{"compound": "non-polar orthorhombic (Pbcn) HfO2 with La on 12.5% of the cation sites and F on 6.25% of the anion sites", "system": "stress-free, one quasi-random Hf28La4O60F4 cell", "method": "r²SCAN+rVV10", "ECN of La": 6.5, "d_mean(La), bond length [Å]": 2.396, "ECN of Hf": 5.8, "d_mean(Hf), bond length [Å]": 2.086, "ECN of O": 2.8, "d_mean(O), bond length [Å]": 2.094}
{"compound": "La-doped m-HfO2 (P21/c), 6.25 cat% La, with 1.56% compensating O vacancies", "system": "clamped to the polar phase's (001) plane at +3% biaxial strain, in its own lowest orientation, one quasi-random Hf30La2O63 cell", "method": "r²SCAN+rVV10", "ECN of La": 6.1, "d_mean(La), bond length [Å]": 2.357, "ECN of Hf": 6.5, "d_mean(Hf), bond length [Å]": 2.129, "ECN of O": 3.3, "d_mean(O), bond length [Å]": 2.138}